According to PBEsol, a (110)-oriented film of WGeSi (about 9 Å thick) has an electronic DOS in a window of about ±0.2 eV centered on the Fermi energy of 0.621 states/eV per atom.

According to r²SCAN+SOC, TaNbP<sub>2</sub> (space group Cm, no. 8) has an electronic DOS in a window of about ±0.4 eV centered on the Fermi energy of 0.187 states/eV per atom.

At the LAK level, a (11-20)-oriented PbS surface (space group P6<sub>3</sub>mc, no. 186) (8.2 Å film) (remark: doubtful: it includes the strain energy of another functional's geometry) shows a surface energy per unit area of 0.31 J/m2.

At the PBE+D3(BJ) level, neutral Va<sub>S</sub> in HfSnSSe<sub>3</sub> (space group P3m1, no. 156) (24-atom cell) shows an average outward relaxation of the first-neighbor shell around the defect of 0.083 Å and a greatest distance moved by any host atom of 0.086 Å.

According to PET-MAD-S 1.6+D3(BJ) (machine-learned potential), InGa<sub>5</sub>N<sub>6</sub> (space group R3, no. 146) has a V/N of 11.9 A^3/atom.

At the PBEsol level, a (110)-oriented tetragonal LaVO<sub>4</sub> surface (space group I4<sub>1</sub>/amd, no. 141) (7.9 Å film) shows a conduction band minimum below the vacuum level of 4.27 eV.

At the PBEsol level, Ag substituting for Cd in defect chalcopyrite CdGa2Se4 (space group I-4) (1 in 5) (remark: doubtful) shows a net magnetic moment of the simulation cell (spin only) of 0.168 μ_B and a largest local spin magnetic moment μ<sub>spin</sub> of 0.024 μ_B.

According to PET-OMAD-S (machine-learned potential), Sb<sub>Ge</sub> in GeSi<sub>5</sub> (space group P-3m1, no. 164) (1 in 6) has a substitution energy of 0.94 eV.

According to SCAN, the (10-10) surface of ScInN2 (space group R-3m) (4.7 Å film) has a work function φ of 4.57 eV.

At the r²SCAN+D3(BJ) level, SnPtS2Se2 (space group P2/m) shows a harmonic mean of the directional hole effective masses of 0.534 m_e.

At the PET-OMat-S (machine-learned potential) level, MnFe<sub>2</sub>Ni<sub>3</sub> (space group Pmmm, no. 47) shows a lowest q = 0 optical phonon frequency ν<sub>opt</sub> (minus sign if imaginary) of 93.11 cm⁻¹.

According to PBEsol, Ti4CN3 (space group Pm-3m) has a bulk elastic modulus of 295 GPa.